DFT results

Compound  Symmetry  Case  Method  Remark  Result
Pt interstitial within a freestanding 2H-MoTe₂ monolayer  -  -  r²SCAN+rVV10  such values missed their lab check  charge-state transition level (2+/+) referenced to the VBM -0.43 eV; charge-state transition level (2+/+) under the CBM 1.60 eV; (+2/+1) transition level referenced to vacuum -5.50 eV; charge-state transition level (+/0) referenced to the VBM 0.21 eV; charge-state transition level (+/0) under the CBM 0.96 eV; (+1/0) transition level referenced to vacuum -4.86 eV
tetragonal TiSrO₃  I4/mcm, No. 140  magnesium on the titanium site (Mg_{Ti}), net spin moment: 1 μB for charge -1, 0 μB for charge -2  HISS  one charge is never the lowest (negative U); depends on the cell's size; the host itself traps this carrier about as well; may include a distortion of the host itself; this method missed its lab check  charge-state transition level (−/2−) referenced to the VBM 0.72 eV; charge-state transition level (−/2−) under the CBM 3.34 eV
Pt adatom defect on a suspended 1T-ZrS₂ monolayer  -  -  r²SCAN+rVV10 + SOC  one charge is never the lowest in HSE06 (negative U); such values missed their lab check  charge-state transition level (+/0) referenced to the VBM 0.13 eV; charge-state transition level (+/0) under the CBM 1.37 eV; (+1/0) transition level referenced to vacuum -6.63 eV
ruthenium interstitial in amorphous Ge₂As₃Se₅  -  lowest-energy site per supercell, averaged over supercells  HSE06 on r²SCAN geometries  not checked against measurements; a learned potential made the glass; the guest binds to a flaw of the glass in some cells  charge-state transition level (2+/+) referenced to the VBM 0.18 eV; charge-state transition level (+/0) referenced to the VBM 0.50 eV; charge-state transition level (0/−) referenced to the VBM 1.27 eV